Crystal  Symmetry  Functional  Energy by which the lowest direct gap exceeds the band gap with the DD-r2SCANH functional [eV]
O11S2TeZn3  P1, triclinic  DD-r2SCANH with spin-orbit coupling  0.01
ClKO3 phase I  -  DD-r2SCANH  0.01
IrS3Sc  Pnma, orthorhombic  DD-r2SCANH with spin-orbit coupling  0.02
Al2CdLi2Te5  C2, monoclinic  DD-r2SCANH with spin-orbit coupling  0.01
RbTl2AlF6  Fm-3m  DD-r2SCANH with spin-orbit coupling  0.00
AlBrMgSe2  P3m1, trigonal  DD-r2SCANH with spin-orbit coupling  0.00
Ba3SrO4  Pm-3m  DD-r2SCANH with spin-orbit coupling  0.00
LiNaS  P4/nmm, tetragonal  DD-r2SCANH  0.00
BaHfO8P2  C2/m, monoclinic  DD-r2SCANH with spin-orbit coupling  0.10
Cl6PtTl2  Fm-3m, cubic  DD-r2SCANH with spin-orbit coupling  0.07
NaGa(CO3)(OH)2  Imma  DD-r2SCANH with spin-orbit coupling  0.36
LuOF  P4/nmm  DD-r2SCANH with spin-orbit coupling  0.22
BrLuS  P4/nmm, tetragonal  DD-r2SCANH with spin-orbit coupling  0.00
jadeite (NaAlSi2O6)  C2/c  DD-r2SCANH  0.00
As2MgO10Ti2  P21/c, monoclinic  DD-r2SCANH with spin-orbit coupling  0.03
chalcopyrite P2SiZn  -  DD-r2SCANH with spin-orbit coupling  0.00